Computed values

HfO2 (Pca21), Sc on Hf's site next to Si on Hf's site, charge -2, spin 1/2, about C1 symmetry, nucleus: O with 1 Si at 1.69 Å, 1 Sc at 2.13 Å and 1 Hf at 2.17 Å, 1.69 Å from the atom with the most spin / r²SCAN on HSE06 geometries (remark: the electron may be partly the host's own; the sign means little, as η is near 1) / quadrupole coupling eQVzz/h of ¹⁷O -2.93 MHz
alpha-Al2O3 (R-3c), Ca on Al's site next to Zn on Al's site, charge -1, spin 1/2, about C1 symmetry, nucleus: O with 2 Al at 1.84 to 1.90 Å, 1 Zn at 2.04 Å and 1 Ca at 2.12 Å, 2.2 Å from the atom with the most spin / r²SCAN on HSE06 geometries / quadrupole coupling eQVzz/h of ¹⁷O -6.41 MHz / net spin on the atom (in its Voronoi cell) 0.397 electrons